When Cd2MgSe3 (space group P2_1, no. 4) (+1% uniaxial strain along [010]) is calculated with HSE03, the calculated band gap is 1.97 eV.